Calculated properties

Compound	Symmetry	System	Method	Remark	Result
the reaction NiCl2* + Al* → AlCl* + NiCl* on Al-terminated Ni2Al3(10-11)	-	-	harmonic transition-state theory on optB88-vdW//rev-vdW-DF2	the same calculation in rev-vdW-DF2 missed its lab check on barriers; the saddle is only one stage's, and another may be higher; DFT didn't follow the whole path	log10 of the forward rate constant in site⁻¹ s⁻¹ at 200 °C and unit coverages 4.5; log10 of the forward rate constant in site⁻¹ s⁻¹ at 300 °C and unit coverages 5.9; log10 of the forward rate constant in site⁻¹ s⁻¹ at 400 °C and unit coverages 6.9; common logarithm of the rate constant of the back reaction in s⁻¹ per site, at 300 °C and unit coverages 6.2
amorphous solid Ru35W65	-	melt-and-quench structure, atoms held fixed	r2SCAN + Kubo-Greenwood on PBEsol geometries	this method missed its lab check on glasses; one sample is partly crystalline; a learned potential made the glass	ρ(T → 0) 126 μΩ·cm
Cl adatom on the Se side of free-standing monolayer Janus 2H-WSSe	-	-	rev-vdW-DF2	-	most stable charge state for E_F at midgap -1 e
GaAlAs2 (space group P-4m2) in which C replaces 3.12% of the As atoms (6.8×10²⁰ cm⁻³)	-	long-range-ordered alloy, regularly spaced neutral dopants, constrained to the pristine r2SCAN cell, no SO coupling	HSE06 on r2SCAN geometries	this method missed its lab check	blue shift of the absorption edge 0.127 eV; optical effective mass of the valence-band holes 0.480 m0; unscreened plasma frequency 1.40 eV
homogeneous gas-phase protolytic reaction between TaFI4 and HF producing TaF2I3 and HI	-	-	ωB97M-V//ωB97X-D3(BJ)	this method missed its lab check on activation energies	enthalpy of activation at 298 K (singlet pathway, from separated reactants) -1.1 kJ/mol
amorphous Y2O3	-	reaction Y-O + H2 → Y-H + H-O of one molecule with one Y-O bond, at one 2.32 Å bond picked for a low transition state, with the attacked Y bonded to 6 O, and the leaving O to 3 Y at angles of 96° and 131° to the bond	rev-vdW-DF2 on r2SCAN+rVV10 geometries	not checked against measurements; a learned potential made the glass; other bonds change too; the search is unsure in glasses with a metal	insertion energy of the intact molecule from the gas phase to a site beside the bond in the empty glass 0.22 eV
zinc-blende GaP	F-43m	N on P's site next to Si on Ga's site, charge 0, spin 1/2, about Cs symmetry, nucleus: N with 1 Si at 1.83 Å and 3 Ga at 2.12 to 2.14 Å, part of the defect, 1.83 Å from the atom with the most spin	r2SCAN on HSE06 geometries	probably depends on the cell's size; in a test radical the isotropic part was over 25% off the all-electron value	isotropic hyperfine parameter A_iso of ¹⁴N 199 MHz; ¹⁴N anisotropic hyperfine constant b (A∥ = a + 2b) 0.32 MHz
tetragonal GeO2	-	Au incorporated on the Ge sublattice, charge 0, spin 1/2, about C2h symmetry, nucleus: Ge with 6 O at 1.82 to 1.93 Å, 2.94 Å from the atom with the most spin, mean of 2 alike	r2SCAN on HSE06 geometries	the isotropic part lacks core polarization	a_iso(⁷³Ge) 6.07 MHz; b(⁷³Ge) (hyperfine tensor with A∥ = a + 2b) -0.17 MHz
fluorinated monoclinic HfO2(001), with 7.6 bridging F per nm²	-	surface O atom (bonded to H and 2 Hf; 0.2 Å below the adsorbate-free surface's top heavy atom) beside reacted HCl (split into Cl (on Hf) and H (on O)), coverage 0.95 per nm²	r2SCAN on r2SCAN+rVV10 geometries	one of several forms of this termination; the surface is metastable, as it has a lower form; other products may be lower	Bader atomic charge q(O) in the electronic ground state -1.32 e; atoms-in-molecules (AIM) charge on O with the core vacancy present and its charge counted -0.98 e
amorphous SiO2 surface model (OH coverage = 4.1 nm⁻²)	-	band of the antisymmetric C-H stretch of CH3 bonded to N (mixed with the symmetric C-H stretch of CH3 bonded to C; antisymmetric C-H stretch of CH2 bonded to C and N; the lower in wavenumber of 2 such; one mode per cell) at the reacting site after the step (O)2Hf(NEtMe)2* + H2O → (O)2Hf(NEtMe)(OH)* + HNEtMe (earlier: Hf(NEtMe)4 binds at O-H and loses NEtMe as HNEtMe, then the grafted group loses NEtMe as HNEtMe to another O-H), cell area 1.5 nm²	rev-vdW-DF2	not checked against measurements; one small patch, and a learned potential made the glass; the product may have lower forms	IR intensity per cell with the field normal to the surface 8.0 km/mol
interstitial Ag in amorphous W50Si20N30	-	starting positions at the largest voids, after relaxation, mean over sites	r2SCAN meta-GGA	a learned potential made the glass	q_Bader(Ag) at the energy minimum -0.24 e; atoms-in-molecules (AIM) volume of Ag at its stable site 16.3 Å³; magnetic moment of Ag at rest 0 μ_B; nearest-neighbor distance of Ag in the relaxed structure 2.44 angstrom
amorphous SiO2 with an amorphous Hf0.5Zr0.5O2 overlayer	-	O atom (bonded to 2 Si at 1.70 to 1.73 Å and 1 Zr at 2.27 Å; 3.7 Å from the defect's centre; 0.1 Å into the amorphous Hf0.5Zr0.5O2 from the interface) at an O vacancy (charge +2; 3.1 Å into the amorphous SiO2 from the interface) in a stack	HSE06 hybrid DFT	one small model of the interface; includes a wider rearrangement of the stack	ground-state intrinsic atomic orbital (IAO) charge on the oxygen atom -0.89 e
Si dangling bond back-bonded to two Si and one O near the HfSiO4/Si(001) interface	-	0.6 Å into the Si from interface 2, the lower (001) face of Si against HfSiO4, total charge -1, reaction: Si-H + H in a bond of the channel → bare Si + H2	r2SCAN meta-GGA	one path at one site in one model; the bonds that change differ from those named; the same calculation in HSE06 missed its lab check	forward reaction barrier 1.19 eV; E_a,rev 0.41 eV; energy change of the reaction (products minus reactants) 0.78 eV
dissociation of adsorbed HCHO into CH2* and O* on Ru(0001) carrying 0.6 p-cymene per nm²	-	1.59 nm² cell, cymene: p-cymene	rev-vdW-DF2	this method missed its lab check on clean surfaces' barriers; the clean surface's cell may differ in width	change in transition-state energy from the clean surface, with both energies relative to the gas 0.04 eV
interstitial H near the HfO2/Ge(001) interface	-	1.4 Å into the amorphous HfO2 from interface 2, the lower (001) face of Ge against HfO2, bonded to 1 O at charge +1, bonded to 2 Hf at charge -1, Fermi level at the VBM of Ge, against H2 molecules	HISS	one site in one model; includes a wider rearrangement of the stack; its depth differs with its charge; not checked against measurements	formation energy for a defect charge of -1 3.05 eV
amorphous In-Ga oxide (In:Ga = 3:1)	-	In atom (bonded to 6 O at 2.10 to 2.46 Å), defect-free, quenched sample 5	r2SCAN with semicore states	such values missed their lab check, which had only other elements; a learned potential made the glass; the sign means little, as η is near 1	¹¹⁵In quadrupolar coupling constant C_Q -211 MHz
the reaction Al(CH3CH(CH2)CH3)3* → Al(CH3CH(CH2)CH3)2* + CH3CH(CH2)CH3* on Al/Ni-terminated NiAl(110) precovered with 1.2 iPr-amd per nm²	-	1.64 nm² cell, iPr-amd: N,N'-diisopropylacetamidinate	optB88-vdW//rev-vdW-DF2	the same calculation in rev-vdW-DF2 missed its lab check on clean surfaces' barriers; getting through the layer probably has a higher barrier	apparent activation barrier, referenced to the gas-phase reactant -0.61 eV
dissociation step *CH2C(CH)CH2 → *CH2CCH + *CH2 on the (100) facet of HfN terminated by both Hf and N	-	-	harmonic transition-state theory on RPBE//rev-vdW-DF2	-	log10(k_1/s⁻¹), forward step, T = 200 °C -4.4; log10(k_1/s⁻¹), forward step, T = 300 °C -1.3; log10(k_1/s⁻¹), forward step, T = 400 °C 0.9; common logarithm of the rate constant of the back reaction in s⁻¹ per site, at 300 °C and unit coverages 2.2
zinc blende AlN with Li on 12.5% of the cation sites and Si on 25% of the cation sites	-	stress-free, one quasi-random Al30Si12Li6N48 cell	r2SCAN+rVV10	-	average effective coordination number of N 3.6; average length of bonds to N 1.844 angstrom
bixbyite In2O3	Ia-3	Tc on In's site, charge +2, spin 1, on the In site with 6 O at a mean 2.19 Å, about C2 symmetry, nucleus: In with 6 O at 2.12 to 2.36 Å, 3.87 Å from the atom with the most spin, mean of 2 alike	DD-PBE0 on HSE06 geometries	the isotropic part lacks core polarization	isotropic part of the ¹¹⁵In hyperfine interaction 10.3 MHz; anisotropic ¹¹⁵In hyperfine interaction constant b (A∥ = a + 2b) 1.00 MHz
interstitial O near the interface of amorphous HfO2 on amorphous InGa3Zn2O8	-	1.0 Å into the amorphous InGa3Zn2O8 from interface 2, bonded to 1 Hf + 1 In + 2 O at charge +2, bonded to 2 Hf + 1 In at charge -2	HSE06 hybrid DFT	one site in one model; a metastable level; the glass itself may hold the carrier; the defect moves or rebonds away from this site; this method missed its lab check; includes rebonding	mass-weighted displacement ΔQ between charge states 0 and -1 15.1 amu^½ Å
AlP (F-43m) with Se on 3.12% of the P sites (7.6×10²⁰ cm⁻³)	-	periodic array of neutral dopants, at the undoped r2SCAN lattice, no spin-orbit coupling	TASK on r2SCAN geometries	not checked against measurements	energy shift of the top of the valence band on doping, with the cores of the host atoms lined up -0.061 eV; unfolded spectral weight of the valence band maximum 99 %; projection of the VBM state onto Se 1.2 %; change in CBM energy due to doping, with the host atom cores as reference -0.078 eV; remaining spectral weight at the bottom of the conduction band 99 %; atom-projected weight of Se at the conduction band edge E_C 1.9 %
zero-bias junction of w-Al0.67Sc0.33N(0001) with Ti-terminated TiN(111) on both sides	-	8 cation planes thick, ordered alloy with zigzag chains of the rarer cation, rock-salt TiN strained to fit the film, abrupt single-domain model, with W in place of the metal of the electrode's first plane at its top interface, at the bottom electrode	TASK on r2SCAN+rVV10 geometries	the same calculation in r2SCAN+rVV10 missed its lab check; the electrode is strained by up to 5.6%; an electrode reconstructed; includes any change in the interface's bonding	change in electron Schottky barrier height on polarization reversal (P away from minus toward the electrode) -1.14 eV
amorphous multicomponent oxide with In, Ga and Zn cations in a mole ratio of 1:4:1	-	O atom (bonded to 2 In and 2 Ga at 1.82 to 2.22 Å), defect-free quenched configuration #3	r2SCAN with semicore states	such values missed their lab check; a learned potential made the glass	¹⁷O quadrupole coupling constant (C_Q) -2.18 MHz
amorphous multicomponent oxide with In, Ga and Zn cations in a mole ratio of 1:2:1	-	metal with a share of the trapped electrons at an O vacancy holding one H (charge -1; with two electrons trapped on metals)	HSE06 ΔSCF on r2SCAN geometries	not checked against measurements; a learned potential made the glass; without the cell's charged background, about 0.2 eV higher per unit of positive charge; some sites may ionize in a larger cell; some sites aren't minima in HSE06; some sites include a lasting rearrangement of the glass; most sites are probably less stable than at charge +1	average Ga 2p binding energy shift for 21 sites occupied by Ga, with respect to the Ga average in the defect-free film -0.69 eV; Ga 2p binding energy minus its mean value in the defect-free film (minimum over 21 Ga sites) -1.12 eV; Ga 2p binding energy minus its mean over Ga atoms in the defect-free film, highest of 21 sites where the atom in question is Ga -0.35 eV; average In 3d binding energy shift for 22 sites occupied by In, with respect to the In average in the defect-free film -0.56 eV; In 3d binding energy minus its mean value in the defect-free film (minimum over 22 In sites) -0.98 eV; In 3d binding energy minus its mean over In atoms in the defect-free film, highest of 22 sites where the atom in question is In 0.14 eV
amorphous Al2O3 with 7.2 F atoms/nm²	-	F atom (bonded to 2 Al of the surface; F-surface Al 1.90 to 1.91 Å) of reacted F2 (split into 2 × F (on Al)), adsorption density 0.90 nm⁻²	r2SCAN on r2SCAN+rVV10 geometries	one small patch, and a learned potential made the glass; the surface is metastable, as it has a lower form; other products may be lower	Bader atomic charge q(F) in the electronic ground state -0.88 e; atoms-in-molecules (AIM) charge on F with the core vacancy present and its charge counted -0.05 e; gain in QTAIM electron population of the adsorbate due to the core hole (exaggerates the charge transfer) 0.18
amorphous multicomponent oxide with In, Ga and Zn cations in a mole ratio of 10:1:1	-	In atom (bonded to 5 O; 3.24 Å from the defect) at interstitial H (charge +1; as a hydroxyl; nearest metals In at 2.7 Å, In at 2.7 Å, In at 2.7 Å, In at 3.2 Å and In at 3.2 Å)	HSE06 on r2SCAN geometries	such values missed their lab check, which had only other elements; a learned potential made the glass; the structure isn't a minimum in HSE06	¹¹⁵In quadrupolar coupling constant C_Q 263 MHz
thermal ALD of NiSi on Ni/Si-terminated NiSi(010) (axes b < a < c) from Ni(iPr-amd)2, then SiH4, then H2	-	doses: 10 Pa for 2 s then 100 Pa for 10 s then 100 Pa for 10 s, with 5 s purges, iPr-amd: N,N'-diisopropylacetamidinate	a mean-field microkinetic model on rev-vdW-DF2 (worse than guessing on published processes)	this model missed its lab check; growth from the precursor alone may be false; the precursor already loosens a ligand as it lands; the model has no sink for the precursor's carbon, so any that stays limits growth; no growth of NiSi, with solid Si3N4 favoured; that may be false, as this functional puts deposition too far uphill	net growth per cycle (GPC) of Ni at 100 °C 0.00 atoms/nm²; net growth per cycle (GPC) of Si at 100 °C 0.00 atoms/nm²; net growth per cycle (GPC) of Ni at 200 °C 0.014 atoms/nm²; net growth per cycle (GPC) of Si at 200 °C 0.028 atoms/nm²
monoclinic Al7GaN8	Cm	Au incorporated on the Al sublattice, atomically ordered alloy, substitution at the 2a Wyckoff site, 4 neighbouring N atoms, average site–N distance 1.90 Å	DD-RSH-CAM	-	ZPL energy for hole capture by the -2 charge state 3.21 eV; Franck–Condon relaxation energy on hole trapping by the -2 charge state 0.61 eV; average vibrational quantum for hole capture by a center of charge -2 72 meV; lower limit of the Huang-Rhys parameter for hole capture at q = -2 8.4; classical activation energy for non-radiative capture of a hole by the defect with charge -2 2.79 eV; E_em (radiative h⁺ capture, initial charge -2) 2.60 eV
CH3CHI adsorbed on the Ir(111) surface with 1.9 preadsorbed Cp ligands per nm²	-	surface cell area 1.61 nm²	rev-vdW-DF2	the layer has a lower arrangement that the search missed	Bader net charge Q_ads -0.08 e; adsorbate-induced work function change -0.07 eV; highest unscaled harmonic adsorbate frequency ω_max 3001 cm⁻¹
pristine monoclinic WO3(001) slab after swapping 3.7 O atoms per nm² for 2 F atoms each	-	1.08 nm² surface cell	r2SCAN+rVV10	a rebuilt layer, which a real surface needn't reach; from a provisional projection	initial-state average ICOHP of the back bonds to O left unbroken, for surface W that gains 1 added F neighbors -6.72 eV; post-modification mean ICOHP of surviving back bonds to O at surface W bonded to 1 added F -6.98 eV
cubic BN	F-43m	Cr incorporated on the B sublattice, charge 0, spin 3/2, about C2v symmetry, nucleus: B with 4 N at 1.49 to 1.58 Å, 2.64 Å from the atom with the most spin, mean of 2 alike	HSE06 hybrid DFT	in a test radical the isotropic part was over 25% off the all-electron value	A(¹¹B) principal value (smallest in magnitude) 0.93 MHz; boron-11 HFC principal value (second largest in magnitude) 1.42 MHz; largest-magnitude principal value of the ¹¹B hyperfine tensor 4.87 MHz; core contribution to A_iso(¹¹B) -0.01 MHz